{"compound": "V5RhPt4(110) surface", "space_group": "P4/mmm", "system": "5.7 Å thick layer", "method": "HSE12s", "WF [eV]": 4.63}
{"compound": "LaScC", "space_group": "Pmmn", "system": "Ba_La defect, site fraction 1/12", "method": "r²SCAN+D3(BJ)-ATM", "substitution energy [eV]": 0.77}